{"compound": "WSeTe", "space_group": "P63mc, hexagonal", "system": "freestanding sheet, 3-layer stack", "method": "rev-vdW-DF2", "remark": "doubtful: the gap is so narrow that the bands may be inverted", "hole effective mass mh* harmonically averaged over directions [m0]": 0.581}
{"compound": "FeSb2", "space_group": "Pnnm, orthorhombic", "system": "(001) facet, d_slab = 4.7 Å", "method": "GGA-PBEsol", "remark": "doubtful", "mean NN distance [Å]": 2.323, "extent of the slab's atomic coordinates along the surface normal [Å]": 2.994, "smallest interatomic separation [Å]": 1.940}
{"compound": "CuAu-ordered Ga2SbAs", "space_group": "P-4m2, tetragonal", "method": "GGA-PBE", "mass per unit volume [g/cm3]": 5.202, "mean NN distance [Å]": 2.564, "average distance from As to its 4 nearest neighbors [Å]": 2.535, "average distance from Sb to its 4 nearest neighbors [Å]": 2.652}
{"compound": "B2NAs", "space_group": "P-4m2, tetragonal", "method": "GGA-PBE", "unit-cell parameter a [Å]": 2.998, "lattice parameter c [Å]": 4.306}